{"compound": "Cu4Sn", "space_group": "P4/nbm, No. 125", "method": "SCAN", "density of states within about 0.4 eV of the Fermi level [states/eV per atom]": 0.280}
{"compound": "Fr2CrSe2", "space_group": "Ibam, No. 72", "system": "lithium incorporated on the chromium sublattice (Li_Cr), 1 out of 6", "method": "PBEsol", "density of states within about 0.4 eV of the Fermi level [states/eV per atom]": 0.428, "spin polarisation near the Fermi level [%]": 99.70, "net spin moment of the cell [μB]": 19, "largest spin moment on one atom [μB]": 3.397}
{"compound": "Mg3Y2Cu", "space_group": "R-3m, No. 166", "system": "neutral magnesium-on-copper antisite (Mg_Cu), supercell size: 24 atoms", "method": "SOGGA11", "density of states within about 0.4 eV of the Fermi level [states/eV per atom]": 0.992}
{"compound": "Ca3Cu3Zn8", "space_group": "C2/m, No. 12", "system": "nickel incorporated on the zinc sublattice (Ni_Zn) (5-fold site), 1 out of 16", "method": "BEEF-vdW", "density of states within about 0.4 eV of the Fermi level [states/eV per atom]": 0.441}